DFT results

## Hf₅TaRu₆ (Immm)
GGA-PBEsol results
density of states within about 0.4 eV of the Fermi level: 0.485 states/eV per atom
shear modulus (Hill average): 98.46 GPa
Young's modulus (Hill average): 257.4 GPa
Poisson's ratio (Hill average): 0.307
longitudinal speed of sound in a polycrystal: 4.981 km/s
transverse speed of sound in a polycrystal: 2.629 km/s

## Ga₃AlN₂P₂ (P3m1), C-on-N substitution (next to 1 Al and 3 Ga), 1 in 8
r2SCAN meta-GGA results
remark: doubtful
substitution energy: 1.82 eV

## Sr₃SiO (Imma)
GGA-PBEsol results
energy of formation: -1.39 eV per atom

## Sc₂Rh₄ZnSn (R3̄m), (101̄0) slab, 3.8 Å film
GGA-PBEsol results
work function: 3.95 eV

## Mg₇Y₃Ru (P6₃/mmc)
r2SCAN meta-GGA results
lattice constant a: 10.20 Å
lattice constant c: 6.056 Å

## Pd₆Al₅ (Immm)
r2SCAN meta-GGA results
calculated band gap: 0.00 eV

## Rb₂CaSn₂Se₄ (C2/m), (010) slab, 6.2 Å film
BLYP results
remark: doubtful: the cell's symmetry or starting geometry may have kept it from a lower structure
electron affinity: 2.34 eV

## SnS (Cmc2₁), free-standing 2D crystal, 5 layers
r2SCAN+rVV10 results
cleavage energy: 0.51 J/m²

## Y₂PdGe (Amm2), (010) slab, 5.8 Å film
HSE12 results
density of states within about 0.2 eV of the Fermi level: 0.597 states/eV per atom

## In₂Au₂Sn (P2₁/m), (010) slab, 7.1 Å film
HSE06 hybrid DFT results
remark: doubtful: it includes the strain energy of another functional's geometry
surface energy: 0.66 J/m²

## CaMg₈Rh₄ (C2/m), neutral Mg-on-Rh antisite defect, 26-atom cell
GGA-PBEsol results
density of states within about 0.4 eV of the Fermi level: 0.452 states/eV per atom

## Pd2PtGe2 (Cmc21), (100) surface, 5.7 Å film
HSEsol results
calculated band gap: 0.00 eV